DFT results

With PBEsol+U+SOC, we obtain for GdAlH6 (space group R-3m) a total magnetic moment per atom of 0.87 Bohr magnetons per atom.
Calculations on MnCo4Al2Cd (space group Pmmm) with AM05 yield a total magnetic moment per atom of 0.54 Bohr magnetons per atom.
With HSEsol, we obtain for Mn3Co2PtNi2 (space group Fmm2) (remark: doubtful: the run may have ended in a false, metastable or unconverged electronic or spin state) a total magnetic moment per atom of 0.03 Bohr magnetons per atom.
With BEEF-vdW, we obtain for Co2Rh2NiAg (space group Amm2) (on the lattice of Co2Cu2NiAg) a total magnetic moment per atom of 0.93 Bohr magnetons per atom.
Calculations on HfFe2 (space group Fd-3m) with DFT-r2SCAN yield a total magnetic moment per atom of 1.23 Bohr magnetons per atom. In experiments on it, the saturation moment per atom is 0.973 μB (MgCu2 type).
With DFT-PBEsol, we obtain for Ce2O2S (space group P-3m1) (+1% biaxial strain in the (0001) plane) (remark: doubtful: the smearing may have much effect on the result) a total magnetic moment per atom of 0.40 Bohr magnetons per atom.
Calculations on CaTaNbFe3 (space group I4/mmm) (on the lattice of CaTaNbRu3) with DFT-PBEsol (remark: doubtful) yield a total magnetic moment per atom of 0.04 Bohr magnetons per atom.
Calculations on MnZn (space group P4/mmm) (on the lattice of MnAl) with TPSS yield a total magnetic moment per atom of 1.46 Bohr magnetons per atom.
Calculations on Cr3Mg4Al4 (space group Cm) (on the lattice of Cr3Al4In4) with BEEF-vdW yield a total magnetic moment per atom of 0.93 Bohr magnetons per atom.
With DFT-HSE06, we obtain for MnCoGa (space group I4mm) a total magnetic moment per atom of 1.81 Bohr magnetons per atom.
Calculations on Co2Cu3Pt3 (space group Pm) with DFT (LDA) yield a total magnetic moment per atom of 0.50 Bohr magnetons per atom.
With DFT-HSE06, we obtain for Zr3Co8In (space group P3m1) (spins ferromagnetic) a total magnetic moment per atom of 1.05 Bohr magnetons per atom.
With vdW-DF2, we obtain for Co4Pd3Ni3 (space group P3m1) a total magnetic moment per atom of 0.97 Bohr magnetons per atom.
Calculations on ZnCuSn2O6 (space group R3) with DFT-PBEsol yield a total magnetic moment per atom of 0.10 Bohr magnetons per atom.
With vdW-DF-cx, we obtain for CoPtCu5 (space group Cm) a total magnetic moment per atom of 0.23 Bohr magnetons per atom.
Calculations on TlMnF6 (space group R-3) with DFT-HSE06 yield a total magnetic moment per atom of 0.50 Bohr magnetons per atom.
Calculations on UPt (space group Cmcm) (+1.2% biaxial strain in the (001) plane) with DFT (LDA) (remark: doubtful: a label or description may not fit the structure that was computed) yield a total magnetic moment per atom of 0.27 Bohr magnetons per atom. Measurements on unstrained UPt (CrB type, Cmcm) find a saturation moment per atom of 0.1 μB (approximate, magnetization).
With DFT-PBEsol, we obtain for WCr2PtC (space group P4/mmm) (+1% biaxial strain in the (001) plane, other dimensions held) a total magnetic moment per atom of 0.00 Bohr magnetons per atom.
With HSEsol, we obtain for Fe7Co2 (space group P-3m1) a total magnetic moment per atom of 2.54 Bohr magnetons per atom.
With MS2, we obtain for lead iron tantalate (space group P4/mmm) (remark: not the ground state; doubtful: the run may have ended in a false, metastable or unconverged electronic or spin state) a total magnetic moment per atom of 0.10 Bohr magnetons per atom.
Calculations on L21 InMnAu2 (on the lattice of MgMnAu2) with WC yield a total magnetic moment per atom of 0.95 Bohr magnetons per atom.
Calculations on Cu2CrCl6 (space group R3) (on the lattice of Cu2MoCl6) with r2SCAN+D3(BJ) (remark: doubtful) yield a total magnetic moment per atom of 0.44 Bohr magnetons per atom.
With DFT-HSE06, we obtain for Fe3NiS6 (space group R-3) (remark: doubtful) a total magnetic moment per atom of 0.60 Bohr magnetons per atom.
Calculations on HfCrRuAl (space group F-43m) (spins up-up-down-down) with WC yield a total magnetic moment per atom of 0.00 Bohr magnetons per atom.
Calculations on IrNi6Au (space group P4/mmm) with HSE12 yield a total magnetic moment per atom of 0.85 Bohr magnetons per atom.
Calculations on Ba3FeSb2O6 (space group P-3m1) with HSE03 yield a total magnetic moment per atom of 0.30 Bohr magnetons per atom.
With AM05, we obtain for TaFe4Hg (space group F-43m) a total magnetic moment per atom of 1.12 Bohr magnetons per atom.
With DFT-HSE06, we obtain for Pt2CoAl2 (space group I4/mmm) (on the lattice of Ru2CoAl2) a total magnetic moment per atom of 0.51 Bohr magnetons per atom.
With DFT-PBEsol, we obtain for Fe2Pt3Pd7 (space group C2/m) (+1.8% shear strain between [010] and [100]) a total magnetic moment per atom of 0.76 Bohr magnetons per atom.
Calculations on triiron boride (space group Pnma) (+1.5% uniaxial strain along [001]) with EV93 yield a total magnetic moment per atom of 1.50 Bohr magnetons per atom.
With MS-PBEl, we obtain for Fe3As (space group Pm-3n) a total magnetic moment per atom of 1.88 Bohr magnetons per atom.
Calculations on NbMnNiAl (space group F-43m) (on the lattice of NbMnIrAl) with DFT (LDA) yield a total magnetic moment per atom of 0.00 Bohr magnetons per atom.